First-principles data

Crystal	Space group	experiment	Method	Formation energy [eV per atom]
arsenic monoselenide (As4Se4)	P21/c, No. 14	formation enthalpy -154 kJ/mol (monoclinic, 298.15 K)	HSE06+D3	-0.08
CuCd2GaTe4	I-4	-	HSE06 hybrid DFT	-0.50
KInTe2	I4/mcm, No. 140	-	r2SCAN+rVV10	-0.88
elpasolite K2NaYF6	-	-	r2SCAN meta-GGA	-3.56